compound & symmetry & case & method & remark & quadrupole coupling constant C_Q(²⁷Al) [MHz] \\
\hline
wurtzite AlN & P63mc & pair made of boron substituting for aluminum and oxygen substituting for nitrogen (BAl–ON), charge 0, spin 1/2, about Cs symmetry, nucleus: Al with 4 N at 1.87 to 1.92 Å, 3.09 Å from the atom with the most spin, mean of 2 alike & PBEsol on HSE06 geometries & the sign means little, as η is near 1 & -2.40 \\